OSn₆ (P3̄1m) by DFT-LDA (remark: without LO-TO splitting) -> top optical phonon 122 cm-1
GeHf₂S₄Se₂ (Cm), uniaxial strain ε = -0.5% along [010] by SevenNet-0+D3(BJ) (machine-learned potential) (remark: without LO-TO splitting) -> top optical phonon 312 cm-1
Al₅As₂BiP₂ (R3m), -1% (0001) biaxial strain by r2SCAN meta-GGA (remark: without LO-TO splitting) -> top optical phonon 443 cm-1
CsNa2Sb (Fm-3m) by SOGGA (remark: without LO-TO splitting) -> top optical phonon 134 cm-1
InAl4As2Sb3 (Cm), +1% uniaxial strain along [010] by r2SCAN meta-GGA (remark: without LO-TO splitting) -> top optical phonon 341 cm-1
AlGaHgSeTe₃ (P1) by PET-OMAD-S (machine-learned potential) (remark: without LO-TO splitting) -> top optical phonon 341 cm-1
Mn₆N (P3̄1m), +1.6% biaxial (0001) strain at constant perpendicular cell length by DFT (PBEsol) (remark: without LO-TO splitting) -> top optical phonon 660 cm-1
BaPtZr (P4/nmm) by DFT (PBEsol) (remark: without LO-TO splitting) -> top optical phonon 209 cm-1